Computed values

At the transition-state theory on HSE06-D3(BJ)//r2SCAN+rVV10 level, the reaction Mo(CO)6 → Mo(CO)5* + CO on a-SiO$_2$ with an OH site density of 4.1 sites/nm² (1.45 nm² cell, gas at 10 Pa) (remark: r2SCAN+rVV10 missed its lab check on sticking probabilities; one patch of a glass that a learned potential made; the slab has a lower form) shows an Arrhenius activation energy E$_a$ with the adsorbed state as initial state, T = 250 °C of 1.12 eV, a decadic logarithm of the rate coefficient in s⁻¹ for reaction out of the adsorbed state at 250 °C of 2.4, a log10 k$_r$ (reverse reaction, k$_r$ in s⁻¹) at 250 °C of 9.4 and a log10 of the reaction probability at 250 °C of -7.7.

According to transition-state theory on rev-vdW-DF2//r2SCAN+rVV10, the reaction Ru(tmm)(CO)3 → Ru(tmm)(CO)2* + CO* (Ru(tmm)(CO)3 = tricarbonyl(trimethylenemethane)ruthenium) at a full inhibitor layer of pentanenitrile (bound by BuCN → C5H8N* + ½ H2; 2.5 per nm²) on clean Ru(0001) (1.57 nm² cell, gas at 10 Pa) (remark: not checked against measurements; from a constrained structure, not a true saddle; the inhibitors move aside, over an unknown barrier; the top may be a constrained point on the way into the layer; with estimated vibrations) has an Arrhenius activation energy E$_a$ with the adsorbed state as initial state, T = 250 °C of 1.13 eV, a decadic logarithm of the rate coefficient in s⁻¹ for reaction out of the adsorbed state at 250 °C of 2.0, a log10 k$_r$ (reverse reaction, k$_r$ in s⁻¹) at 250 °C of 2.6 and a log10 of the gross forward rate per site in s⁻¹ at 250 °C, not corrected for the reverse reaction of -6.7.

At the transition-state theory on optB88-vdW//r2SCAN+rVV10 level, the reaction Ru(tmm)(CO)3 → Ru(tmm)(CO)2* + CO (Ru(tmm)(CO)3 = tricarbonyl(trimethylenemethane)ruthenium) at a full inhibitor layer of butylamine (bound by BuNH2 → C4H11N*; 1.7 per nm²), less one molecule per cell, on amorphous Si$_3$N$_4$, surface groups: 4.3 NH$_2$/nm² + 4.3 NH/nm² (1.16 nm² cell, gas at 10 Pa) (remark: not checked against measurements; a lower path may exist; an unconfirmed saddle; its edge-sharing tetrahedra may be unusually reactive; one patch of a glass that a learned potential made; other bonds change too; the slab has a lower form; the top may be a constrained point on the way into the layer; with estimated vibrations) shows an Arrhenius activation energy E$_a$ with the adsorbed state as initial state, T = 250 °C of 1.49 eV, a decadic logarithm of the rate coefficient in s⁻¹ for reaction out of the adsorbed state at 250 °C of -1.0, a log10 k$_r$ (reverse reaction, k$_r$ in s⁻¹) at 250 °C of 5.5 and a log10 of the reaction probability at 250 °C of -11.0.

According to transition-state theory on r2SCAN+rVV10, the reaction MoO2Cl2 → MoO2Cl* + Cl* at a full inhibitor layer of (dimethylamino)trimethylsilane (bound by SiMe3(NMe2) → SiC4H12N* + CH3*; 0.9 per nm²) on bare amorphous Al2O3 (1.11 nm² cell, gas at 10 Pa) (remark: not checked against measurements; one patch of a glass that a learned potential made; with estimated vibrations) has an Arrhenius activation energy E$_a$ with the adsorbed state as initial state, T = 400 °C of 1.34 eV, a log10 of the attempt frequency for reaction from the adsorbed state in s⁻¹ at 400 °C of 13.2, a decadic logarithm of the rate coefficient in s⁻¹ for reaction out of the adsorbed state at 400 °C of 3.2, a log10 k$_r$ (reverse reaction, k$_r$ in s⁻¹) at 400 °C of 6.7 and a log10 of the gross forward rate per site in s⁻¹ at 400 °C, not corrected for the reverse reaction of 1.2.

At the transition-state theory on r2SCAN+rVV10 level, the reaction MoO2Cl2 → MoO2Cl* + Cl* at a full inhibitor layer of acetic acid (bound by AcOH → C2H3O2* + ½ H2; 7.4 per nm²) on clean W(110) (1.48 nm² cell, gas at 10 Pa) (remark: not checked against measurements; from a constrained structure, not a true saddle; the adsorbed precursor is ionized, so this holds only at about one per cell; the inhibitors move aside, over an unknown barrier; with estimated vibrations) shows an Arrhenius activation energy E$_a$ with the adsorbed state as initial state, T = 400 °C of 1.62 eV, a log10 of the attempt frequency for reaction from the adsorbed state in s⁻¹ at 400 °C of 11.6, a decadic logarithm of the rate coefficient in s⁻¹ for reaction out of the adsorbed state at 400 °C of -0.5 and a log10 of the gross forward rate per site in s⁻¹ at 400 °C, not corrected for the reverse reaction of -7.6.

According to transition-state theory on HSE06-D3(BJ)//r2SCAN+rVV10, the reaction [C6H6N]* + Hf(MeCp)2Me(OMe) → Me* + [C6H6N]Hf(MeCp)2(OMe) (Hf(MeCp)2Me(OMe) = methoxo(methyl)bis(methylcyclopentadienyl)hafnium) at a full inhibitor layer of aniline (bound by aniline + OH* → C6H6N* + H2O; 4.2 per nm²) on amorphous HfO2 with 6.7 OH per nm² (1.19 nm² cell, gas at 10 Pa) (remark: not checked against measurements; a higher saddle may lie on the way; from a constrained structure, not a true saddle; one patch of a glass that a learned potential made; with estimated vibrations) has an Arrhenius activation energy E$_a$ with the adsorbed state as initial state, T = 250 °C of 2.62 eV, a decadic logarithm of the rate coefficient in s⁻¹ for reaction out of the adsorbed state at 250 °C of -14.4, a log10 k$_r$ (reverse reaction, k$_r$ in s⁻¹) at 250 °C of -10.1 and a log10 of the reaction probability at 250 °C of -26.0.

At the transition-state theory on r2SCAN+rVV10 level, the reaction [C4H10O3Si]H* + Ru(EtCp)2 → [C4H10O3Si]Ru(EtCp)* + EtCpH (Ru(EtCp)2 = bis(ethylcyclopentadienyl)ruthenium) at a full inhibitor layer of butyltrihydroxysilane (bound by Si(nBu)(OH)3 → SiC4H11O3* + ½ H2; 5.6 per nm²) on clean TiN(100) (1.78 nm² cell, gas at 10 Pa) (remark: not checked against measurements; from a constrained structure, not a true saddle; its electronic state is in doubt; with estimated vibrations) shows an Arrhenius activation energy E$_a$ with the adsorbed state as initial state, T = 250 °C of 8.61 eV, a log10 of the attempt frequency for reaction from the adsorbed state in s⁻¹ at 250 °C of 13.5 and a decadic logarithm of the rate coefficient in s⁻¹ for reaction out of the adsorbed state at 250 °C of -69.5.

At the transition-state theory on optB88-vdW//r2SCAN+rVV10 level, the reaction Hf(MeCp)2Me(OMe) → Hf(MeCp)2(OMe)* + Me* (Hf(MeCp)2Me(OMe) = methoxo(methyl)bis(methylcyclopentadienyl)hafnium) at a full inhibitor layer of 3-hexyne (bound by hexyne → C6H9* + ½ H2; 2.7 per nm²) on clean Cu(111) (1.48 nm² cell, gas at 10 Pa) (remark: not checked against measurements; an unconfirmed saddle; the inhibitors move aside, over an unknown barrier; with estimated vibrations) shows an Arrhenius activation energy E$_a$ with the adsorbed state as initial state, T = 250 °C of 2.57 eV, a decadic logarithm of the rate coefficient in s⁻¹ for reaction out of the adsorbed state at 250 °C of -13.2 and a log10 of the reaction probability at 250 °C of -26.4.